InNbCN in P-6m2 / PBEsol / electronic DOS in a window of about ±0.2 eV centered on the Fermi energy: 0.601 states/eV per atom
Pb<sub>4</sub>SnSe<sub>3</sub>Te<sub>2</sub> in No. 107, under biaxial strain of +1% in the (001) plane / PBEsol / atomic volume: 30.7 A^3/atom
Cr<sub>7</sub>Ge (chromium germanide) in No. 200, under biaxial strain of +1% in the (111) plane / HISS / computed E<sub>g</sub>: 0.00 eV
La-Ru-Co-Zn compound La<sub>2</sub>Ru<sub>3</sub>CoZn<sub>4</sub> in No. 115 / PBEsol (remark: doubtful) / total magnetic moment per atom: 0.07 μ_B/atom
CdIn<sub>2</sub>SiO<sub>6</sub> in No. 146, uniaxially strained by +4.5% along [0001] / rMS-RPBEl / m<sub>h</sub>* (harmonic average over directions): 2.229 mₑ
C6H8N2O2 in P21/c, at 3 GPa / PET-OMat-S+D3(BJ) (machine-learned potential) / lowest ω<sub>opt</sub>(Γ) (< 0 if imaginary): 59.98 cm⁻¹
C<sub>4</sub>H<sub>10</sub>Se in No. 1 / r2SCAN+D3(BJ) / electron effective mass m*: 1.13 mₑ
ZrAs<sub>2</sub>O<sub>6</sub>F<sub>2</sub> in No. 164 / rev-vdW-DF2 / atomic volume: 15.1 A^3/atom
In<sub>3</sub>GaGe<sub>4</sub>O<sub>14</sub> in No. 166 / MACE-MPA-0 (machine-learned potential) / lowest ω<sub>opt</sub>(Γ) (< 0 if imaginary): -153.8 cm⁻¹
CAtN in No. 160 / HSE06+BSE / E<sub>b</sub> (lowest direct exciton): 1.529 eV / photon energy of the first optically allowed exciton resonance: 4.472 eV / 589 nm refractive index with excitonic contributions included: 2.083
Pt-Al compound PtAl<sub>5</sub> in No. 164 / MACE-MPA-0 (machine-learned potential) / bulk modulus: 92 GPa
Sc<sub>3</sub>TiSn<sub>2</sub>N<sub>2</sub> (scandium titanium tin nitride) in No. 156 / PET-OMat-S (machine-learned potential) / Voigt–Reuss–Hill shear modulus: 76.56 GPa / modulus of elasticity (Hill average): 186.8 GPa / elastic stiffness coefficient c<sub>11</sub>: 210.9 GPa / elastic stiffness coefficient c<sub>12</sub>: 68.82 GPa / elastic stiffness coefficient c<sub>13</sub>: 53.85 GPa / elastic stiffness coefficient c<sub>33</sub>: 227.0 GPa